Calculated properties

## the reaction SiH2OC(CH3)(CHC(CH3)(O))* → acac* + SiH2* on Rh(111), acac: acetylacetonate
harmonic transition-state theory on optB88-vdW//rev-vdW-DF2 results
remark: the same calculation in rev-vdW-DF2 missed its lab check on barriers; a bond is so stretched that an adsorbate may be little more than its pieces; only an estimate, as no saddle converged; a reactant or product has no intact minimum
log10(k_rev/s⁻¹) at 300 °C, per site at unit coverages: 6.5

## pseudomorphic Ru/TaC(100) with a clean substrate surface, θ = 3 ML
r2SCAN+rVV10 results
work function: 4.24 eV
minimum first-layer–substrate C distance: 1.99 Å
q_Bader per atom (first layer): -0.14 e
absolute Hirshfeld spin moment per atom of the top layer: 0.85 μ_B
d-band center of the top layer relative to the Fermi level: -1.41 eV

## OH-terminated amorphous SiO2 (4.1 OH nm⁻²), HfI4 adsorbed on a full inhibitor layer of trimethoxy(propyl)silane (bound by Si(nPr)(OMe)3 + H* → SiC5H13O2* + CH4O; 2.8 per nm²), less one molecule per cell,, 1.45 nm² supercell
ωB97M-V//r2SCAN+rVV10 results
remark: not checked against measurements; one patch of a glass that a learned potential made; the slab has a lower form
ΔE_ads for the molecularly adsorbed state (negative = stable): -1.67 eV

## SnBr2 + O⁺ dissociation channel of isolated SnOBr2⁺
ωB97M-V//ωB97X-D3(BJ) results
remark: not checked against measurements
ΔE_diss(0 K): 6.63 eV